DFT results

compound & space group & method & intraband plasma energy ħω_p [eV] \\
\hline
In$_3$Se$_4$ & R$\bar{3}$m & r2SCAN+rVV10, from the optical spectrum & 3.38 \\